With rev-vdW-DF2//r2SCAN+rVV10, we obtain for the reaction [C2H3O2]* + HfCp(OMe)3 → OMe* + [C2H3O2]Hf(C5H5)(OMe)2* (HfCp(OMe)3 = (cyclopentadienyl)trimethoxohafnium) at a full inhibitor layer of acetic acid (bound by AcOH → C2H3O2* + ½ H2; 6.7 per nm²) on clean (111) surface of copper (A = 1.48 nm² per cell) (remark: not checked against measurements; a product has no bond to the surface, and might desorb; a surface atom is drawn up, over an unknown barrier) an energy change of reaction from isolated reactants to adsorbed products of 1.33 eV. With RPBE//r2SCAN+rVV10, we obtain for the reaction MoO2Br2 → MoO2Br* + Br* on disordered RuO2 layer on Ru(0001), with 3.8 OH per nm² (a model of ruthenium's native oxide) (1.57 nm² cell) (remark: not checked against measurements; its electronic state is in doubt; one patch of a glass that a learned potential made) an energy change of reaction from isolated reactants to adsorbed products of 0.76 eV. With HSE06-D3(BJ)//r2SCAN+rVV10, we obtain for the reaction C4H11O3Si* + H2O → Si(nBu)(OH)3 + OH* at a full inhibitor layer of butyltrihydroxysilane (bound by Si(nBu)(OH)3 + OH* → SiC4H11O3* + H2O; 4.2 per nm²) on amorphous HfO2 surface bearing 6.7 OH groups per nm² (A = 1.19 nm² per cell) (remark: r2SCAN+rVV10 missed its lab check on layers' densities and losses; one patch of a glass that a learned potential made; the reference surface relaxed to a lower form) an energy change of reaction from isolated reactants to adsorbed products of -0.02 eV, an overall reaction energy, separated reactants to separated products of 1.28 eV and a gaseous product desorption energy of 1.30 eV. Calculations on the reaction O-H* + MoF6 → O-MoF5* + HF on Si0.5Ge0.5(100), with OH on each dimer's Si and H on its Ge, on alternate sides of the row (1.22 nm² cell) with r2SCAN+rVV10 (remark: not checked against measurements; one random arrangement of the alloy) yield an energy change of reaction from isolated reactants to adsorbed products of -1.26 eV, an overall reaction energy, separated reactants to separated products of -0.87 eV and a gaseous product desorption energy of 0.39 eV. With rev-vdW-DF2//r2SCAN+rVV10, we obtain for the reaction MoO2Cl2 → MoOCl2* + O* at a full inhibitor layer of butylphosphonic acid (bound by BuPO3H2 → PC4H10O3* + ½ H2; 5.4 per nm²) on clean (0001) surface of cobalt (A = 1.47 nm² per cell) (remark: not checked against measurements; the inhibitors move aside, over an unknown barrier) an energy change of reaction from isolated reactants to adsorbed products of 1.84 eV. Calculations on the reaction C2H5S2* + H* → ethanedithiol at a full inhibitor layer of 1,2-ethanedithiol (bound by ethanedithiol + NH2* → C2H5S2* + NH3; 3.4 per nm²) on amorphous Si3N4 with 4.3 NH2 and 4.3 NH per nm² (1.16 nm² cell) with HSE06-D3(BJ)//r2SCAN+rVV10 (remark: r2SCAN+rVV10 missed its lab check on layers' densities and losses; its edge-sharing tetrahedra may be unusually reactive; one patch of a glass that a learned potential made; the adsorbed product is no minimum; the reference surface relaxed to a lower form; the slab has a lower form) yield a reaction energy before product desorption of 3.08 eV and a gaseous product desorption energy of 0.67 eV. Calculations on the reaction SiMe2(NMe2)2 → SiMe2(NMe2)* + NMe2* (SiMe2(NMe2)2 = bis(dimethylamino)dimethylsilane) on (0001) surface of wurtzite CoO bearing 5.7 bridging OH groups per square nanometre, representing cobalt native oxide (A = 1.40 nm² per cell) with HSE06-D3(BJ)//r2SCAN+rVV10 (remark: not checked against measurements) yield an energy change of reaction from isolated reactants to adsorbed products of -1.19 eV. Calculations on the reaction O-[C10H23Si]* + HfCl4 → O-HfCl3* + [C10H23Si]Cl at a full inhibitor layer of (dimethylamino)dimethyl(octyl)silane (bound by SiMe2(nOct)(NMe2) + H* → SiC10H23* + C2H7N; 2.8 per nm²), less one molecule per cell, on amorphous SiO2 with 4.1 OH per nm² (1.45 nm² cell) with rev-vdW-DF2//r2SCAN+rVV10 (remark: not checked against measurements; one patch of a glass that a learned potential made; the reference layer relaxed to a lower form; the slab has a lower form) yield an energy change of reaction from isolated reactants to adsorbed products of 0.14 eV. With r2SCAN+rVV10, we obtain for the reaction hexyne → C6H9* + H* (by C-H scission, with the H going to the surface's N; hexyne = 3-hexyne) on bare cubic TaN(100), distorted (A = 1.54 nm² per cell) (remark: not checked against measurements; a structure isn't fully relaxed; other bonds change too; the ideal slab's distortion is peculiar to this cell) an energy change of reaction from isolated reactants to adsorbed products of -2.27 eV. With HSE06-D3(BJ)//r2SCAN+rVV10, we obtain for the reaction O-H* + MoO2Cl2 → O-MoO2Cl* + HCl at a full inhibitor layer of pyridine (bound by pyridine → C5H4N* + H*; 2.0 per nm²), less one molecule per cell, on model native oxide of Mo: a-MoO3, 4.1 OH nm⁻² (A = 1.46 nm² per cell) (remark: not checked against measurements; a structure isn't fully relaxed; one patch of a glass that a learned potential made) an energy change of reaction from isolated reactants to adsorbed products of -0.93 eV. Calculations on the reaction Hf(MeCp)2Me2 → Hf(MeCp)Me2* + MeCp* (Hf(MeCp)2Me2 = dimethylbis(methylcyclopentadienyl)hafnium) on pristine TiN(100) (A = 1.78 nm² per cell) with rev-vdW-DF2//r2SCAN+rVV10 (remark: not checked against measurements) yield an energy change of reaction from isolated reactants to adsorbed products of -0.60 eV. Calculations on the reaction Ru(EtCp)* + H2 → RuH* + EtCpH on amorphous WO3 with 4.1 OH per nm² (a model of tungsten's native oxide), carrying the product of O-H* + Ru(EtCp)(NC4H4) → O-Ru(EtCp)* + pyrrole (A = 1.46 nm² per cell) with optB88-vdW//r2SCAN+rVV10 (remark: not checked against measurements; a structure isn't fully relaxed; one patch of a glass that a learned potential made; the reference surface relaxed to a lower form) yield an overall reaction energy, separated reactants to separated products of 3.72 eV and a gaseous product desorption energy of 3.39 eV.